When gaseous ReF is calculated with ωB97M(2)//PBE0-D3(BJ) (remark: a ground state's spin is unsure), the energy of the septet relative to the quintet is 14.6 kJ/mol.